Calculated properties

1. intermetallic Ti3TaRu3Co in P4mm, V_Ti⁰ (site 1 of 3), 32-atom supercell, referenced to the pure elements: r²SCAN (remark: doubtful) formation energy E_f 3.75 eV
2. intermetallic WMo in R3, O_i⁰, supercell of 32 atoms, under tungsten-rich conditions: HSE06 (remark: doubtful: it includes the strain energy of another functional's geometry) formation energy E_f 0.29 eV
3. K2PdS2 in Cmc21, neutral Pd interstitial, 30-atom cell, from the pure elements: PET-MAD-S 1.6 (machine-learned potential) formation energy E_f 1.13 eV
4. Ta2Pt9Al in P4/mmm, neutral Pt vacancy (site 2 of 4), 24-atom cell, from the pure elements: PET-OMAD-S (machine-learned potential) formation energy E_f 2.00 eV
5. intermetallic La3Ir7Cu2 in C2/m, V_Ir⁰ (7-fold site), 36-atom supercell, referenced to the pure elements: optPBE-vdW (remark: doubtful: it includes the strain energy of another functional's geometry) formation energy E_f 1.47 eV
6. intermetallic Sc2Rh4ZnGa in P4/mmm, Rh_Ga⁰, 32-atom supercell, referenced to the pure elements: BEEF-vdW (remark: doubtful: it includes the strain energy of another functional's geometry) formation energy E_f 2.81 eV
7. Y2ScGa9 in P4/mmm, neutral Y vacancy, 48-atom cell, from the pure elements: HSE06 (remark: doubtful: it includes the strain energy of another functional's geometry) formation energy E_f 2.95 eV
8. In8Te4Se3S in P3m1, Se_Te⁰ (site 4 of 4), 48-atom supercell, referenced to the pure elements: HSE06+D3(BJ) (remark: doubtful: it includes the strain energy of another functional's geometry) formation energy E_f -0.30 eV
9. intermetallic Pd5CuGa6 in C2/m, V_Ga⁰ (8-fold site), 36-atom supercell, referenced to the pure elements: r²SCAN formation energy E_f 0.01 eV
10. zirconium chromium aluminum carbide (Zr3CrAl2C2) in P3m1, Al_Zr⁰ (site 1 of 3), 32-atom supercell, referenced to the pure elements: r²SCAN formation energy E_f 1.96 eV
11. Bi2InSb3Te9 in P3m1, V_Te⁰ (site 4 of 9), 45-atom supercell, referenced to the pure elements: rVV10 formation energy E_f 1.71 eV
12. tantalum tungsten molybdenum nitride (Ta2W3MoN6) in P3m1, V_N⁰ (next to 4 W), 48-atom supercell, referenced to the pure elements: PBEsol formation energy E_f 1.25 eV
13. intermetallic Sc2HfFe9 in R-3m, Fe_Sc⁰, 36-atom supercell, referenced to the pure elements: r²SCAN (remark: doubtful: it includes the strain energy of another functional's geometry) formation energy E_f 0.39 eV
14. chromium iron gallium carbide (CrFe2GaC) in P4/mmm, Fe_Cr⁰, 30-atom supercell, referenced to the pure elements: r²SCAN formation energy E_f 0.28 eV
15. RhPd4Cu5 in P4/mmm, neutral Cu vacancy (site 2 of 3), 40-atom cell, from the pure elements: vdW-DF2 (remark: doubtful: it includes the strain energy of another functional's geometry) formation energy E_f -0.02 eV
16. Cs2Y2S3Te in P3m1, V_S⁰ (site 1 of 3), 32-atom supercell, referenced to the pure elements: r²SCAN formation energy E_f 5.28 eV
17. cadmium tin sulfide (CdSnS2) in P4/mmm, V_Sn⁰, 32-atom supercell, referenced to the pure elements: BEEF-vdW (remark: doubtful: it includes the strain energy of another functional's geometry) formation energy E_f 0.19 eV
18. intermetallic Au4Ag in I4/mmm, Ag_Au⁰ (next to 4 Ag and 8 Au), supercell of 25 atoms, under silver-rich conditions: HSE06 (remark: doubtful: it includes the strain energy of another functional's geometry) formation energy E_f -0.10 eV
19. sodium silver lead chloride (Na2AgPbCl6) in R3, V_Cl⁰ (site 1 of 2), 30-atom supercell, referenced to the pure elements: BEEF-vdW (remark: doubtful: it includes the strain energy of another functional's geometry) formation energy E_f 0.78 eV
20. K2PbSeTe in P21/m, V_Pb⁰, 40-atom supercell, referenced to the pure elements: PBEsol formation energy E_f 2.54 eV
21. SnPt3S4Se4 in P3m1, neutral Sn vacancy, 48-atom cell, from the pure elements: PBEsol (remark: doubtful: it includes the strain energy of another functional's geometry) formation energy E_f 4.62 eV
22. TiRu3Al2 in P4/mmm, neutral Al-on-Ru antisite (next to 8 Al), 24-atom cell, from the pure elements: SCAN (remark: doubtful: it includes the strain energy of another functional's geometry) formation energy E_f -0.02 eV
23. In4HgTe3 in P2/c, neutral In vacancy (next to 1 Hg and 5 Te), 32-atom cell, from the pure elements: LDA (remark: doubtful: it includes the strain energy of another functional's geometry) formation energy E_f 0.91 eV
24. NiSe2O5 in C2/c, neutral O vacancy (site 1 of 3), 32-atom cell, from the pure elements: LDA (remark: doubtful: it includes the strain energy of another functional's geometry) formation energy E_f 1.73 eV